Computed values

crystal, symmetry, method, E_form [eV atom⁻¹]
InGaAlAs3, P3m1, LDA, -0.30